Calculated properties

WC run on InAl2NP2 [I-4m2, tetragonal], -1.5% [001] uniaxial strain finished: calculated Eg = 0.44 eV
HISS+SOC run on La2PdSi [Amm2, orthorhombic], in the La2CuSi lattice finished: calculated Eg = 0.00 eV